Simulation summary

According to r2SCAN+rVV10, MoO2Cl2 adsorbed on a full inhibitor layer of methoxytrimethylsilane (bound by SiMe3(OMe) → SiC4H11O* + ½ H2; 2.6 per nm²), less one molecule per cell, on clean (110) facet of Mo (lateral cell area: 1.54 nm²) has a shortest Mo(molecule)–Mo(surface) distance of 2.41 Å, a z-position of the precursor Mo relative to the top heavy atom of the undisturbed layer of -3.0 Å and a q_Bader of the adsorbed molecule of -2.36 e.